Calculated properties

Sr2Bi2Ti2OF2 (I4/mmm) by r2SCAN (remark: may be too low, without LO-TO splitting) => highest phonon frequency ω_max 506 1/cm
BiPtAlO₆ (#163) by r2SCAN (remark: may be too low, without LO-TO splitting) => highest phonon frequency ω_max 660 1/cm
cubic perovskite cesium cadmium bromide (#221) by r2SCAN+rVV10 => highest phonon frequency ω_max 194 1/cm, highest LO phonon frequency at Γ 192 1/cm
yttrium aluminium monoclinic (YAM) by r2SCAN => highest phonon frequency ω_max 916 1/cm, highest LO phonon frequency at Γ 916 1/cm, average phonon frequency 378 1/cm, Debye temp. (from avg. phonon frequency) 724 K, largest gap in the vibrational density of states (VDOS) 94 1/cm, zero-point vibrational energy 70.2 meV atom⁻¹
TlIn₃S₅ (#12) by r2SCAN => highest phonon frequency ω_max 347 1/cm, highest LO phonon frequency at Γ 347 1/cm, average phonon frequency 168 1/cm, Debye temp. (from avg. phonon frequency) 322 K, largest gap in the vibrational density of states (VDOS) 0 1/cm, zero-point vibrational energy 31.2 meV atom⁻¹
Cs₂PdI₂Cl₄ (#139) by r2SCAN+rVV10 => highest phonon frequency ω_max 346 1/cm, highest LO phonon frequency at Γ 346 1/cm, average phonon frequency 120 1/cm, Debye temp. (from avg. phonon frequency) 230 K, largest gap in the vibrational density of states (VDOS) 103 1/cm, zero-point vibrational energy 22.3 meV atom⁻¹
rock-salt ZnO (Fm-3m) by r2SCAN => highest phonon frequency ω_max 544 1/cm, highest LO phonon frequency at Γ 544 1/cm, average phonon frequency 269 1/cm, Debye temp. (from avg. phonon frequency) 517 K, largest gap in the vibrational density of states (VDOS) 0 1/cm, zero-point vibrational energy 50.1 meV atom⁻¹; vs observed: ZnO (wurtzite, P63mc): zone-centre LO phonon 583 cm⁻¹ (E1, bulk sample, Raman spectroscopy), Debye temperature 415.8 K (single crystal, 293 K, from elastic constants, ultrasonic pulse)
AgTeO2(NO3) (Pbcn) by r2SCAN => highest phonon frequency ω_max 1413 1/cm, average phonon frequency 424 1/cm, Debye temp. (from avg. phonon frequency) 814 K, largest gap in the vibrational density of states (VDOS) 259 1/cm, zero-point vibrational energy 78.9 meV atom⁻¹, constant-volume specific heat capacity at 298 K 0.430 J/g·K
η-Ti₃Zn₃O by r2SCAN => highest phonon frequency ω_max 497 1/cm, average phonon frequency 232 1/cm, Debye temp. (from avg. phonon frequency) 445 K, largest gap in the vibrational density of states (VDOS) 145 1/cm, zero-point vibrational energy 43.2 meV atom⁻¹, constant-volume specific heat capacity at 298 K 0.436 J/g·K
Ca₂Pd₂Al (#15) by r2SCAN => highest phonon frequency ω_max 328 1/cm, average phonon frequency 155 1/cm, Debye temp. (from avg. phonon frequency) 297 K, largest gap in the vibrational density of states (VDOS) 64 1/cm, zero-point vibrational energy 28.8 meV atom⁻¹, constant-volume specific heat capacity at 298 K 0.369 J/g·K
cadmium oxide (CdO) (#160) by r2SCAN (remark: may be too low, without LO-TO splitting) => highest phonon frequency ω_max 475 1/cm
Sr₃MnTi₂O₉ (#164) by r2SCAN+U => highest phonon frequency ω_max 834 1/cm, highest LO phonon frequency at Γ 833 1/cm, average phonon frequency 332 1/cm, Debye temp. (from avg. phonon frequency) 638 K, largest gap in the vibrational density of states (VDOS) 182 1/cm, zero-point vibrational energy 61.8 meV atom⁻¹
ordered CuIn₀.₅Al₀.₅Se₂ (#121) by r2SCAN => highest phonon frequency ω_max 379 1/cm, highest LO phonon frequency at Γ 379 1/cm, average phonon frequency 161 1/cm, Debye temp. (from avg. phonon frequency) 308 K, largest gap in the vibrational density of states (VDOS) 105 1/cm, zero-point vibrational energy 29.9 meV atom⁻¹
Tl₂CdBr₄ (#55) by r2SCAN+rVV10 => highest phonon frequency ω_max 175 1/cm, highest LO phonon frequency at Γ 175 1/cm, average phonon frequency 77 1/cm, Debye temp. (from avg. phonon frequency) 149 K, largest gap in the vibrational density of states (VDOS) 12 1/cm, zero-point vibrational energy 14.4 meV atom⁻¹
Pd₂₁Ge₈ (#88) by r2SCAN => highest phonon frequency ω_max 245 1/cm, average phonon frequency 139 1/cm, Debye temp. (from avg. phonon frequency) 267 K, largest gap in the vibrational density of states (VDOS) 0 1/cm, zero-point vibrational energy 25.8 meV atom⁻¹, constant-volume specific heat capacity at 298 K 0.246 J/g·K
Be₂(BO₃)(OH)·H₂O (#1) by r2SCAN+rVV10 => highest phonon frequency ω_max 3634 1/cm, highest LO phonon frequency at Γ 3634 1/cm, average phonon frequency 905 1/cm, Debye temp. (from avg. phonon frequency) 1737 K, largest gap in the vibrational density of states (VDOS) 881 1/cm, zero-point vibrational energy 168.4 meV atom⁻¹